Simulation summary

- Co₄Mo₃Sn₂ (P3̄m1), +1.12% shear strain between [1-100] and [0001]: SCAN+rVV10 net magnetization 0.8 μB per atom
- Au₂Co₂In₃Sn (Pmm2): SOGGA computed energy gap 0.0 eV
- GaNiPd₂ (P4/mmm): DFT-r2SCAN K0 183 GPa
- AsB₂KO₆ (R3̄): SCAN (remark: doubtful) mh* (harmonic average over directions) 3.102 m0
- Cr₃Nb₅ (P4/mmm): PET-OMat-S (machine-learned potential) minimum optical phonon frequency ω_min at the Γ point (imaginary modes negative) 36.64 cm^-1
- Co₅Ni₄Rh (P3m1): DFT-r2SCAN DOS within ~0.2 eV of EF 0.796 states/eV per atom, spin polarisation in the vicinity of the Fermi level -63.10 %, largest on-site spin moment 2.009 μB
- Kr (P63/mmc), +2% uniaxial strain along [1-100]: DFT (LDA) effective mass of electrons 0.40 m0; vs expt.: unstrained Kr (solid, Fm-3m): electron mass 0.5 m_e (from Wannier series of methyl iodide impurity, impurity absorption spectra)
- Cs2CaSnO4 (P-1), P-1 order: DFT-PBEsol formation energy per atom -1.9 eV per atom